DFT results

Formula, Space group, System, Theory, Remark, Result
ZnPd₅P, "P4/mmm, no. 123", "(101) slab, a half layer of Pd termination above Pd and Pd", r2SCAN, -, electron work function 4.53 eV
Cu₂TeBr₈, "C2/m, no. 12", -, r2SCAN+rVV10, -, single-layer electron affinity 5.92 eV; monolayer thickness between outermost atomic centers 3.77 Å; layer-to-layer distance in the crystal 5.09 Å; minimum interlayer atom–atom distance 3.75 Å
wadeite (ZrK₂Si₃O₉), -, K-site Ba, r2SCAN with HSE06 band edges, further charges may be stable, unpaired-electron count n_unp at a net charge of +1 0.00; unpaired-electron count n_unp at a net charge of 0 1
beta-Ga2O3, C2/m, Be on Ga's site next to F on O's site, HSE06, -, complex binding energy (> 0 is attractive) for Be_{Ga}⁰ + F_{O}⁺ -> (Be_{Ga}–F_{O})⁺ 0.40 eV; complex binding energy (> 0 is attractive) for Be_{Ga}⁻ + F_{O}⁺ -> (Be_{Ga}–F_{O})⁰ 1.13 eV
2H-MoTe2, P63/mmc, interstitial Mo, r2SCAN+rVV10 with HSE06 band edges, -, (2+/+) charge transition level above the VBM 0.46 eV; (2+/+) charge transition level below the CBM 0.73 eV; (+/0) charge transition level above the VBM 0.85 eV; (+/0) charge transition level below the CBM 0.33 eV; (0/−) charge transition level above the VBM 0.99 eV; (0/−) charge transition level below the CBM 0.20 eV
bismuth(III) telluride, "P3̄m1, no. 164", -, r2SCAN+rVV10, -, calculated Eg (1L) 1.29 eV; calculated minimum direct band gap of the monolayer 1.48 eV; calculated single-layer band gap including spin-orbit interaction 0.37 eV
LaAuSb2, P4/nmm, "(001) surface, ending in half a plane of Sb over La", r2SCAN+rVV10, -, mean in-plane tensile surface stress -0.6 N/m
K2Na4Be2O5, P42/mnm, K vacancy, r2SCAN with HSE06 band edges, further charges may be stable, "E_ZPL (electron capture, initial charge 0) 2.74 eV; Franck-Condon shift dFC for capture of an electron by a center of charge 0 1.02 eV; average phonon energy for electron capture in charge state 0 73 meV; lower bound to the Huang-Rhys S factor for electron capture at a centre in charge state 0 13.9; classical electron capture barrier for charge state 0 0.73 eV; emission maximum assuming radiative electron capture by a center of charge 0 1.72 eV"
PNF₂, "Cmc2₁, no. 36", "(100) slab, F termination above PN, from the bulk band edges", r2SCAN+rVV10, -, CBM depth below vacuum 1.28 eV
lithium sodium carbonate, "P1, no. 1", "(001) slab, Li termination above 2 Li, from the bulk band edges", r2SCAN, -, ionization potential 5.94 eV
RbSbS2, P-1, "Te on Sb's site, site 2i at 0.28 0.99 0.59, in the growth that favours it most", r2SCAN+rVV10 with HSE06 band edges, further charges may be stable, E_form at the VBM (q = +1) -0.87 eV; E_form at the VBM (q = -1) 1.86 eV
RuNb₂, "P3̄m1, no. 164", "(0001) slab, Nb termination above Ru, Nb and Nb", r2SCAN, -, electron work function 3.64 eV